NiCoMnV (Pmmm); r2SCAN (remark: doubtful: it relaxed to a cell whose proportions differ from the given one's by over 8%); M_orb for the most magnetic atomic species 0.015 μ_B; Hill-averaged Poisson ratio 0.273; longitudinal sound velocity vl (polycrystalline) 5.821 km s⁻¹; transverse elastic wave velocity in the polycrystal 3.254 km s⁻¹; Debye temperature from elastic constants 473.4 K
CuPtCo4 (P-6); LDA; M_orb for the most magnetic atomic species 0.071 μ_B; Hill-averaged Poisson ratio 0.332; longitudinal sound velocity vl (polycrystalline) 5.589 km s⁻¹; transverse elastic wave velocity in the polycrystal 2.805 km s⁻¹; Debye temperature from elastic constants 420.1 K
InCoMn2 (F-43m), (001) plane strained biaxially by +3.6%, remaining dimensions unchanged; PBEsol (remark: doubtful); M_orb for the most magnetic atomic species 0.016 μ_B; strain energy Es 25.91 meV atom⁻¹; mean in-plane normal stress in the tension-positive convention 7.574 GPa
Co3Nb (I4/mmm), at 4.5 GPa; PBEsol; M_orb for the most magnetic atomic species 0.031 μ_B
manganese(II) telluride (MnTe) (F-43m), biaxially strained by +1.5% in the (111) plane; LDA; M_orb for the most magnetic atomic species 0.049 μ_B; strain energy Es 2.567 meV atom⁻¹; mean in-plane normal stress in the tension-positive convention 0.862 GPa
CoIr3 (I4/mmm), [001] axis strained by +2%, remaining dimensions unchanged; r2SCAN (remark: doubtful); M_orb for the most magnetic atomic species 0.040 μ_B; strain energy Es 8.602 meV atom⁻¹; uniaxial stress (tension positive) 9.836 GPa
Ga2Pt4FeMn (P4/mmm); LDA; M_orb for the most magnetic atomic species 0.063 μ_B; Hill-averaged Poisson ratio 0.355; longitudinal sound velocity vl (polycrystalline) 4.581 km s⁻¹; transverse elastic wave velocity in the polycrystal 2.174 km s⁻¹; Debye temperature from elastic constants 304.1 K
GaMnNi2 (I4/mmm), at 15 GPa; LDA; M_orb for the most magnetic atomic species 0.038 μ_B
Co4Ga (I4/m), -3.6% biaxial strain in the (001) plane; r2SCAN (remark: doubtful); M_orb for the most magnetic atomic species 0.064 μ_B; strain energy Es 21.73 meV atom⁻¹; mean in-plane normal stress in the tension-positive convention -9.699 GPa
alpha-iron, under uniaxial strain of -1.6% in the [111] direction; LDA; M_orb for the most magnetic atomic species 0.055 μ_B; strain energy Es 3.878 meV atom⁻¹; uniaxial stress (tension positive) -7.039 GPa
MnFeCoNi (I-4m2), at 12 GPa; PBEsol; M_orb for the most magnetic atomic species 0.040 μ_B
HfCrIr6 (P4/mmm); r2SCAN (remark: doubtful); M_orb for the most magnetic atomic species 0.019 μ_B
Fe2CrCSn (P4/mmm), biaxially strained by -1% in the (001) plane; r2SCAN (remark: doubtful); M_orb for the most magnetic atomic species 0.006 μ_B; strain energy Es 2.798 meV atom⁻¹; mean in-plane normal stress in the tension-positive convention -4.160 GPa
B2 MnNi; LDA; M_orb for the most magnetic atomic species 0.014 μ_B
Ni9Co2Cr (P4/mmm); r2SCAN (remark: doubtful); M_orb for the most magnetic atomic species 0.092 μ_B
Mn4N (Pm-3m), +3% biaxial strain in the (110) plane, other dimensions held; r2SCAN (remark: doubtful); M_orb for the most magnetic atomic species 0.002 μ_B; strain energy Es 17.50 meV atom⁻¹; mean in-plane normal stress in the tension-positive convention 6.792 GPa